DFT results

Ge(111), with one Br on each top Ge atom, etch step (*Ge)3GeBr + HCl(g) → (*Ge)2GeBrCl + *GeH (HCl breaking the Ge-Ge back bond), 1.25 nm² cell; transition-state theory on HSE06-D3(BJ)//r2SCAN+rVV10 (remark: r2SCAN+rVV10 missed its lab check on barriers); log10 r (r in s⁻¹ per free site) from the gas phase at 1 Torr, 25 °C: -50.8; log10 r (r in s⁻¹ per free site) from the gas phase at 1 Torr, 250 °C: -27.9; log10 r (r in s⁻¹ per free site) from the gas phase at 1 Torr, 600 °C: -15.6; log10 of the surface reaction rate constant in s⁻¹ at 25 °C, from the adsorbed state: -45.1; log10 of the surface reaction rate constant in s⁻¹ at 250 °C, from the adsorbed state: -21.2
amorphous SiO2 (4.1 F nm⁻²), ligand transfer F* + Ga(CH3)3 → CH3* + GaF(CH3)2, which hands CH3 to a top Si atom (originally bonded to 3 O and 1 F), 1.45 nm² cell; transition-state theory on rev-vdW-DF2//r2SCAN+rVV10 (remark: r2SCAN+rVV10 missed its lab check on barriers; one patch of a glass that a learned potential made; the surface is metastable, as it has a lower form); log10 r (r in s⁻¹ per free site) from the gas phase at 1 Torr, 150 °C: -11.9; log10 r (r in s⁻¹ per free site) from the gas phase at 1 Torr, 250 °C: -9.8; log10 r (r in s⁻¹ per free site) from the gas phase at 1 Torr, 350 °C: -8.4; log10 of the surface reaction rate constant in s⁻¹ at 150 °C, from the adsorbed state: -5.6; log10 of the surface reaction rate constant in s⁻¹ at 250 °C, from the adsorbed state: -2.5; log10 of the surface reaction rate constant in s⁻¹ at 350 °C, from the adsorbed state: -0.5
β-Si3N4(10-10) with 4.5 NH2 and 4.5 NH per nm², etch step (*N)2SiF2 + HCl(g) → (*N)SiClF2 + *NH (HCl breaking the Si-N back bond; once the site has reacted with 1 HF), 1.32 nm² cell; transition-state theory on r2SCAN+rVV10 (remark: this method missed its lab check on barriers; a higher saddle may lie on the way; the saddle covers only a later part of the step); log₁₀ of the barrier-crossing rate (s⁻¹ per free site) from the gas phase at 600 °C and 1 Torr: -5.1
(110)-oriented silicon in which every top surface atom carries one H atom, etch step (*Si)(*SiH)2Si(OH) + HF(g) → (*SiH)2SiF(OH) + *SiH (HF breaking the Si-Si back bond), 1.25 nm² cell; transition-state theory on r2SCAN+rVV10 (remark: this method missed its lab check on barriers); log₁₀ of the barrier-crossing rate (s⁻¹ per free site) from the gas phase at 25 °C and 1 Torr: -22.1; log₁₀ of the barrier-crossing rate (s⁻¹ per free site) from the gas phase at 250 °C and 1 Torr: -11.2; log₁₀ of the barrier-crossing rate (s⁻¹ per free site) from the gas phase at 600 °C and 1 Torr: -5.3; log10 k (k in s⁻¹, reaction from the adsorbed state, 25 °C): -19.5; log10 k (k in s⁻¹, reaction from the adsorbed state, 250 °C): -5.7; log10 k (k in s⁻¹, reaction from the adsorbed state, 600 °C): 1.6